First-principles data

[HSE] CaGa2As2O7 (R32): computed band gap = 5.3 eV
[DD-r2SCANH] MgCdZnS3 (Imm2): computed band gap = 3.8 eV
[r²SCAN] In4AlSb3P2 (Cm), +1% biaxial strain in the (001) plane, other dimensions held: computed band gap = 0.3 eV
[TASK] BaSn2O3 (C2/c), under +2.25% shear between [001] and [010]: computed band gap = 1.9 eV
[SCAN] ScPtPdIn (F-43m): computed band gap = 0.0 eV
[HSE12s] V3WSi2 (Fmm2), same cell size and shape as Ta3WSi2: computed band gap = 0.0 eV
[HSEsol] β-SiC, ε_biax = +0.5% in the (110) plane: computed band gap = 2.1 eV [experiment: unstrained SiC (β (cubic, diamond-type), F-43m): band gap 2.2 eV]
[HSE] SiO2 (Ibam), uniaxial ε_[100] = -3.6%, ε_⊥ = 0: computed band gap = 7.7 eV [experiment: unstrained SiO2 (amorphous, fused silica): band gap 8.9 eV]